Simulation summary

## adsorption system of AlCl3 on hydroxylated HfO2(001) (monoclinic phase), 7.6 bridging OH nm^-2, molecular adsorbate, areal density 0.95 nm⁻²
ωB97M-V//r²SCAN+rVV10 results
remark: not checked against measurements; at best metastable, as a reacted form is lower in r2SCAN+rVV10
adsorption energy with respect to 1/2 Al<sub>2</sub>Cl<sub>6</sub>(g): -2.19 eV

## hydroxylated wurtzite ZnO(0001) surface with a bridging OH density of 5.6 nm⁻², reaction O-H* + HfCl4 → O-HfCl3* + HCl (first ligand exchange), 1.08 nm² surface cell
r²SCAN+rVV10 results
remark: not checked against measurements; the polar slab has an unscreened field
reaction energy ΔE, separated reactants → separated products: -2.03 eV
reaction energy from separated reactants to separated products, best site found: -2.39 eV

## O-precovered Ru(0001) (9.8 O per nm²) with adsorbed CCHCCHC, surface cell area 1.02 nm²
rev-vdW-DF2 results
remark: the layer rearranges into a higher form than its reference, and a lower one may exist
shortest adsorbate-to-substrate C–Ru bond distance: 1.99 angstrom
d<sub>max</sub>(C-C) within the adsorbate: 1.48 angstrom
largest C-H bond length inside the adsorbate: 1.10 angstrom

## the gas-phase reaction CdF → Cd + F
a collision-limit estimate on ωB97M(2)//PBE0-D3(BJ) results
remark: not checked against measurements
log10 of an upper bound on the high-pressure rate constant in s⁻¹ at 200 °C: -12.9
log10 of an upper bound on the high-pressure rate constant in s⁻¹ at 300 °C: -8.1
log10 of an upper bound on the high-pressure rate constant in s⁻¹ at 400 °C: -4.8

## ligand substitution reaction [Fe(C<sub>3</sub>H<sub>4</sub>N<sub>2</sub>)(H<sub>2</sub>O)<sub>5</sub>]³⁺ + C<sub>3</sub>H<sub>4</sub>N<sub>2</sub> → [Fe(C<sub>3</sub>H<sub>4</sub>N<sub>2</sub>)<sub>2</sub>(H<sub>2</sub>O)<sub>4</sub>]³⁺ + H<sub>2</sub>O in water, ligand, in any protonation state: imidazole
ωB97M-V/SMD//B3LYP-D4 with 12 explicit outer waters results
remark: this method missed its lab check; the method's mean absolute error on like measurements is 1.8 log units
log10 of the complex formation constant at 25 °C: 5.3
standard free energy of reaction (ΔG°_r, 25 °C): -30.3 kJ/mol

## In-Ga-Zn oxide (amorphous, 4:1:1 metal atomic ratio), In atom (neighbours O at 2.12, 2.14, 2.15, 2.19 and 2.21 Å; H at 1.95 Å; nearest metal Ga at 3.09 Å; 1.95 Å from the defect) at an O vacancy holding one H (charge +1; as H on metal; the missing O was bonded to 3 In and 1 Ga; nearest metals In at 2.2 Å, In at 2.3 Å, Zn at 2.8 Å, In at 2.8 Å and Ga at 3.3 Å)
r²SCAN ΔSCF results
remark: not checked against measurements; a learned potential made the glass; without the cell's charged background, about 0.2 eV higher per unit of positive charge
XPS chemical shift ΔE<sub>b</sub> of the In 3d level relative to its mean in the defect-free film: -0.09 eV

## wurtzite Al0.67Sc0.33N with La on 16.7% of the cation sites, (0001) film at +1% biaxial strain, one quasi-random Al24Sc16La8N48 cell, single domain
PBEsol results
remark: the same calculation in r2SCAN+rVV10 missed its lab check
clamped-film piezoelectric coefficient d<sub>33</sub>,f along the film normal: 14.57 pm/V

## gas-phase EI fragmentation pathway GaBr<sub>2</sub> + e⁻ → GaBr + Br⁺ + 2e⁻
r²SCAN-D4//ωB97X-D3(BJ) results
remark: not checked against measurements
thermodynamic threshold (T = 0 K): 13.61 eV

## In-Ga-Zn oxide (amorphous, 3:1:2 metal atomic ratio), Zn atom (bonded to 4 O; 2.83 Å from the defect) at interstitial H (charge +1; as a hydroxyl; nearest metals Zn at 2.2 Å, Ga at 2.5 Å, Ga at 2.8 Å, Zn at 2.8 Å and In at 3.0 Å)
r2SCAN results
remark: not checked against measurements; a learned potential made the glass; without the cell's charged background, about 0.2 eV higher per unit of positive charge; with the core hole its sign may differ
initial-state zinc 1s core-electron binding energy minus its mean value in the film without defects: 0.14 eV
initial-state contribution to the Zn 1s binding energy shift, referenced to the same atom with no defect present: 0.21 eV

## wurtzite BeO, nearest-neighbor V<sub>O</sub>–V<sub>O</sub> pair, energetically preferred configuration in each charge state
HSE06 results
remark: not checked against measurements
(+/0) donor level above the valence band: 4.11 eV
pressure derivative of the (+1/0) level position above the valence-band maximum: -21 meV/GPa
d[E<sub>C</sub> − ε(+1/0)]/dP: 71 meV/GPa

## the reaction NH2* → NH* + H* on Ir(111)
harmonic transition-state theory on optB88-vdW//rev-vdW-DF2 results
remark: the same calculation in rev-vdW-DF2 missed its lab check on barriers
log10(k<sub>1</sub>/s⁻¹), forward step, T = 200 °C: 3.2
log10(k<sub>1</sub>/s⁻¹), forward step, T = 300 °C: 5.0
log10(k<sub>1</sub>/s⁻¹), forward step, T = 400 °C: 6.2
300 °C reverse rate constant per site at unit coverages, log10(k/s⁻¹): 2.0

## adsorbed CF<sub>3</sub>COOH on clean TiN(100), associative (non-dissociative) adsorption at 0.86 nm⁻²
r²SCAN+rVV10 results
remark: at best metastable, as a reacted form is lower in r2SCAN+rVV10
deformation energy of the substrate: 0.86 eV
deformation energy of the adsorbate: 2.69 eV
interaction energy of adsorbate and substrate frozen in their adsorbed geometries: -5.41 eV
E<sub>ads</sub>,nl (nonlocal dispersion part of the adsorption energy): -0.45 eV

## Al dissolved interstitially in a-SiCN:H with 21% H, q = +3, midgap Fermi level, mean over the most stable site in each supercell
r²SCAN+rVV10 on r²SCAN geometries results
remark: not checked against measurements; the glass is a bond-switching model; the guest binds to a flaw of the glass in some cells
formation energy with μ_Al = E(bulk Al): 1.24 eV
incorporation energy relative to an isolated Al atom: -2.50 eV

## Si dangling bond (backed by two Si and one O) with P in place of the Si near the interface of HfO2 on Si(001), in the silicon, 0.5 Å away from interface 1 with HfO<sub>2</sub>, top (001) face
HSE06 results
remark: one site in one model
total spin moment in charge state -1: 1 μB
nearest-neighbor distance of the P atom, to Si, charge state -1: 2.259 angstrom
intrinsic atomic orbital charge, P atom, q = -1: -0.15 e
maximum Hirshfeld spin moment on a single atom (P), charge state -1: 0.66 μB

## reaction Ni(tmeda)Cl2* → Ni(tmeda)Cl* + Cl* on Al/Ni-terminated NiAl(110), tmeda: tetramethylethylenediamine
optB88-vdW//rev-vdW-DF2 results
remark: the same calculation in rev-vdW-DF2 missed its lab check; further bonds break past the saddle
transition-state energy relative to the adsorbed reactant: 0.25 eV
E<sub>a</sub>,app (from the gas-phase reactant): -1.51 eV

## Si0.5Ge0.5(100)-(2×1), with one F on each dimer atom, etch step F(g) → F (on the site's own Ge), with the surface's Ge-F parted (the first reaction of F• near the Ge-Si back bond of (*Si)GeF3; once the site has reacted with 2 F2), at a site where one Ge atom starts bonded to F at 1.70, F at 1.74, F at 1.75, Si at 2.38 Å, 1.22 nm² cell
r²SCAN+rVV10 results
remark: its electronic state is in doubt; one random arrangement of the alloy
ZPVE correction to ΔE<sub>rxn</sub> (product relative to separated reactants): 0.06 eV

## CoCp2 adsorbed on β-Si3N4(0001) with 6.0 NH2 and 6.0 NH per nm², coverage 0.67 per nm², intact
ωB97M-V//r²SCAN+rVV10 results
remark: not checked against measurements
adsorption energy, defined as E(adsorbate/surface) − E(surface) − E(free adsorbate): -0.58 eV

## a-InGaZnO<sub>4</sub> (cooling rate 3 K/ps), Zn atom (bonded to 4 O at 1.88 to 2.09 Å), pristine, quenched model 7
HSE06 on r²SCAN geometries results
remark: such values missed their lab check; a learned potential made the glass
zinc-67 quadrupolar coupling C_Q: 23.7 MHz

## splitting by F⁻, with water as the solvent, of the Zr–N bond in the ZrF<sub>3</sub>-NHZr(OH)<sub>3</sub> cluster used to model the oxidised surface of a nitride of zirconium, 3 added explicit waters, c(etchant) = 1 mol/L, via initial addition of the new group to the metal
ωB97M-V/SMD//B3LYP-D4 results
remark: this method missed its lab check; includes the metal's uptake of water; the metal may hold too few waters; forms with a further bridge, which can be much lower, were left out
electronic energy of the entrance-channel complex relative to the separated-reactant asymptote: -246.1 kJ/mol
E<sub>el</sub>(TS1, Zr-F formation) − E<sub>el</sub>(separated reactants): -223.2 kJ/mol
electronic energy of the pre-cleavage intermediate bearing a new non-water ligand on the metal, referenced to the free reactants: -294.0 kJ/mol
electronic energy of the second saddle point (Zr-N breaking) relative to the separated-reactant asymptote: -221.4 kJ/mol
product complex (PC) electronic energy relative to infinitely separated reactants: -316.0 kJ/mol

## an isolated pair of neutral Na and La atoms, lowest electronic state found, spin-unrestricted
scalar-relativistic ωB97M-V results
remark: unlike r2SCAN's
number of spin-up minus spin-down electrons with the atoms 0.5 Å apart: 0.00
number of spin-up minus spin-down electrons with the atoms 0.8 Å apart: 2
number of spin-up minus spin-down electrons with the atoms 0.9 Å apart: 2
number of spin-up minus spin-down electrons with the atoms 1 Å apart: 2
number of spin-up minus spin-down electrons with the atoms 1.1 Å apart: 2

## clean W(110), HfCl4 adsorbed on a full inhibitor layer of p-toluidine (bound by toluidine → C7H8N* + ½ H2; 2.0 per nm²), 1.48 nm² supercell
transition-state theory on optB88-vdW//r²SCAN+rVV10 results
remark: not checked against measurements; with estimated vibrations
Arrhenius desorption activation energy of the intact molecule at 250 °C: 1.25 eV
log10 of the rate constant for non-dissociative desorption in s⁻¹ at 150 °C: 3.4
log10 of the rate constant for non-dissociative desorption in s⁻¹ at 250 °C: 6.2
log10 of the rate constant for non-dissociative desorption in s⁻¹ at 350 °C: 8.2

## a Ga dangling bond (backed by three N) near the interface of Si3N4 on the polar faces of GaN, 0.6 Å into the GaN from interface 1, the Ga face, (0001), of GaN against Si3N4, total charge 0, reaction: among the atoms of Ga-H + HF, a step that breaks Ga-H, Ga-F, Si-F and N-H and forms Ga-F and H-H
r²SCAN+rVV10 results
remark: one path at one site in one model; a more direct path may be much lower; not checked against measurements
forward reaction barrier: 1.53 eV
reverse barrier: 1.07 eV

## conversion of [SnF<sub>3</sub>(OH)<sub>3</sub>]²⁻ and HF to [SnF<sub>4</sub>(OH)<sub>2</sub>]²⁻ and H<sub>2</sub>O in the aqueous phase
ωB97M-V/SMD//B3LYP-D4 with 12 explicit outer waters results
remark: not checked against measurements, and ωB97M-V/SMD's mean absolute error on binding constants is 1.8 log units
base-10 logarithm of the equilibrium constant at 25 °C: 5.7
standard free energy of reaction (ΔG°_r, 25 °C): -32.7 kJ/mol

## B-Ta<sub>2</sub>O<sub>5</sub> in #15, point defect As<sub>Ta</sub>, atoms exchanged with reservoirs of the pure elements
HSE06 results
remark: a hybrid suits this metal reservoir poorly; not checked against measurements
formation energy for E<sub>F</sub> in the middle of the band gap: 7.17 eV
stable charge state q at midgap E<sub>F</sub>: 0.00 e
formation energy in the +2 charge state with the Fermi level at the valence band maximum: 5.63 eV
formation energy in the +1 charge state with the Fermi level at the valence band maximum: 6.29 eV
formation energy in the 0 charge state with the Fermi level at the valence band maximum: 7.17 eV
formation energy in the -2 charge state with the Fermi level at the valence band maximum: 13.22 eV

## amorphous Al<sub>2</sub>O<sub>3</sub> surface with an OH density of 7.2 nm⁻², reaction O-H* + Hf(NMe2)4 → O-Hf(NMe2)3* + HNMe2 (Hf(NMe2)4 = tetrakis(dimethylamido)hafnium) at a full inhibitor layer of acetic acid (bound by AcOH + OH* → C2H3O2* + H2O; 5.4 per nm²), 1.11 nm² supercell
optB88-vdW//r²SCAN+rVV10 results
remark: not checked against measurements; one patch of a glass that a learned potential made; the reference layer relaxed to a lower form; the slab has a lower form
ΔE‡ relative to the separated reactants: 0.88 eV
reaction barrier from the adsorbed state: 2.12 eV

## Sn_Co defect at a site 4.0 Å under the (0001) surface of ferromagnetically ordered Co
r²SCAN+rVV10 on rescaled rev-vdW-DF2 geometries results
remark: the same calculation in rev-vdW-DF2 missed its lab check on pure metals
substitution energy (Sn taken from solid α-Sn, Co returned to ferromagnetic solid Co): 0.98 eV

## SiOCH, modeled as methylated amorphous SiO<sub>2</sub> with 2.8 Si-CH<sub>3</sub> and 1.4 OH per nm², triisobutylaluminium adsorbed, 1.45 nm² supercell
transition-state theory on ωB97M-V//r²SCAN+rVV10 results
remark: not checked against measurements; crowded by its periodic images; one patch of a glass that a learned potential made; the slab may have a lower form
Arrhenius desorption activation energy of the intact molecule at 250 °C: 1.29 eV
log10 of the rate constant for non-dissociative desorption in s⁻¹ at 150 °C: 4.6
log10 of the rate constant for non-dissociative desorption in s⁻¹ at 250 °C: 7.6
log10 of the rate constant for non-dissociative desorption in s⁻¹ at 350 °C: 9.6
log10 of the rate constant for non-dissociative desorption in s⁻¹ at 450 °C: 11.0

## In-Ga-Zn oxide (amorphous, 4:2:3 metal atomic ratio), In atom (bonded to 6 O at 2.10 to 2.46 Å), pristine, quenched model 2
r²SCAN with semicore states results
remark: such values missed their lab check, which had only other elements; a learned potential made the glass
¹¹⁵In nuclear quadrupole coupling constant (C_Q): -219 MHz

## beta-Ga2O3 in C2/m, N on O's site, on the O site with 3 Ga neighbours at a mean 1.91 Å, net spin 0 μB at charge +3 and 1 μB at charge +2, in a metastable form at charge +3
r2SCAN results
remark: one charge is never the lowest (negative U); a lower electronic state was found; one charge would lose its carrier to a band; the host also self-traps holes; such barriers missed their lab check, and real ones can be far lower
classical hole-capture energy barrier from the crossing of the configuration-coordinate curves, initial charge +2: 0.45 eV

## bare Mo(110), ordered monolayer of the amine C18H39N (R-NH2 → RNH2*, R = octadecyl), 3.58 molecules per nm², 1 per cell
r²SCAN+rVV10 on rev-vdW-DF2 geometries results
remark: this kind of calculation missed its lab check; such changes were mostly too negative
work function change upon coating: -2.34 eV

## HfAl in #63, V_Hf-V_Al divacancy
r2SCAN results
remark: not checked against measurements; a lower path may exist
migration volume along a: -2.9 Å³
harmonic transition state theory (hTST) attempt frequency for jumps along a: 74 THz
imaginary mode frequency at the transition state (absolute value), hop along a: 2.8 THz

## ZrO<sub>2</sub> (polar orthorhombic Pca2₁) doped with Mg on 3.12% of the cation sublattice and charge-balanced by vacancies on 1.56% of O sites, (001) thin film, +1% epitaxial strain, one Zr<sub>31</sub>MgO<sub>63</sub> SQS supercell, lowest unconstrained path found for ferroelectric switching of 32 f.u.
r²SCAN+rVV10 results
remark: not checked against measurements; the path passes a structure below both polar states; its saddle is one of uniform reversal
barrier height for polarization switching: 27.6 meV per formula unit